Calculated properties

Y2CrNiSi4 (Pmmn), (013) surface by DFT-r2SCAN -> work function 3.7 eV
Pd2Se (Pnma), (301) surface by DFT-r2SCAN -> work function 5.1 eV
(101)-oriented Mn2Pd6B surface (No. 123) by DFT-r2SCAN -> work function 4.5 eV
(100)-oriented La5As4H surface (No. 87) by DFT-r2SCAN -> work function 2.8 eV
(110)-oriented Ca2Ru2O7 surface (No. 227) by DFT-r2SCAN -> work function 5.2 eV
Sc2BiTe (Pbcm), (100) surface by DFT-r2SCAN -> work function 3.4 eV
(12-1)-oriented Mn2Fe5 surface (No. 2) by DFT-r2SCAN -> work function 4.5 eV
(001)-oriented V3Mn3C4 surface (No. 12) by DFT-r2SCAN -> work function 4.5 eV
(11-20)-oriented MnFeGe surface (No. 164) by DFT-r2SCAN -> work function 4.5 eV
(10-11)-oriented AlB2-type niobium diboride surface by DFT-r2SCAN -> work function 4.4 eV [experiment: NbB2 (P6/mmm): work function = 4.03 eV (extrapolated to 0 K from linear high-temperature dependence)]
(100)-oriented Nb4W5Bi surface (No. 83) by DFT-r2SCAN -> work function 4.2 eV
(116)-oriented ScHg2Sn surface (No. 139) by r²SCAN+rVV10 -> work function 3.9 eV